First-principles data

According to r2SCAN-L, tetragonal Zr2SiSb3 (space group No. 115) has a volume of 22.3 Å^3/atom.
At the HSE06 level, rhombohedral V2NbC2 (space group No. 166) shows a volume of 10.9 Å^3/atom.